Simulation summary

Compound	System	Functional	Remark	Result
TeZn	substitutional Ga on the Zn site (Ga(Zn)), charge +1, no free-carrier scattering, 1e20 defects/cm³	r²SCAN + T-matrix and Boltzmann transport	this method missed its lab check on dopants that give free carriers; the defect's scattering is probably a little low	average phonon-defect relaxation rate 1/τ at 0.5 THz, force-constant change only 0.018 ns⁻¹; average phonon-defect relaxation rate 1/τ at 1 THz, force-constant change only 0.37 ns⁻¹; average phonon-defect relaxation rate 1/τ at 1.5 THz, force-constant change only 5.0 ns⁻¹; average phonon-defect relaxation rate 1/τ at 2 THz, force-constant change only 8.5 ns⁻¹
a parallel bilayer of GaSe in AbbA BccB stacking	under a vertical pressure of 8 GPa, sites lettered from the bottom, anions in capitals	r²SCAN+rVV10	not checked against measurements	vertical separation between the closest atomic planes of neighboring layers 2.630 angstrom; potential step (top vacuum minus bottom vacuum) -58.4 mV; wavenumber of the rigid-layer shear mode 30.9 cm⁻¹; rigid-layer compressional mode frequency 56.1 cm⁻¹; ⟨φ⟩_top − ⟨φ⟩_bottom (layer averages of the electrostatic potential at the atoms) -59.4 mV; areal density of electrons transferred from the bottom to the top layer 2.92 ×10¹² cm⁻²